DFT results

According to r2SCAN, cerium magnesium silicide (CeMg2Si2) (P4/mmm, #123) has a cerium 5d occupation number per atom of 2.5, a centre of gravity of the occupied Ce 5d states with respect to the Fermi energy of -2.29 eV, a cerium 4f occupation number per atom of 1.2, a centre of gravity of the occupied Ce 4f states with respect to the Fermi energy of -0.30 eV, a silicon 3p occupation number per atom of 3.4 and a centre of gravity of the occupied Si 3p states with respect to the Fermi energy of -2.77 eV. At the r2SCAN level, Ca2Pt4GeSb3 (P-4m2, #115) shows an antimony 5s occupation number per atom of 1.6, a centre of gravity of the occupied Sb 5s states with respect to the Fermi energy of -10.27 eV, an antimony 5p occupation number per atom of 3.6 and a centre of gravity of the occupied Sb 5p states with respect to the Fermi energy of -4.13 eV. At the r2SCAN level, Sc3IrGa2AlGe2 (Amm2, #38) shows a scandium 3d occupation number per atom of 1.9, a centre of gravity of the occupied Sc 3d states with respect to the Fermi energy of -2.53 eV, an iridium 5d occupation number per atom of 8.1, a centre of gravity of the occupied Ir 5d states with respect to the Fermi energy of -3.47 eV, a gallium 4s occupation number per atom of 1.1 and a centre of gravity of the occupied Ga 4s states with respect to the Fermi energy of -7.67 eV. At the r2SCAN level, Zr8In2C3N3 (P-3m1) shows a zirconium 4d occupation number per atom of 2.7, a centre of gravity of the occupied Zr 4d states with respect to the Fermi energy of -3.18 eV, an indium 5s occupation number per atom of 1.2, a centre of gravity of the occupied In 5s states with respect to the Fermi energy of -5.46 eV, an indium 5p occupation number per atom of 2.2 and a centre of gravity of the occupied In 5p states with respect to the Fermi energy of -2.50 eV.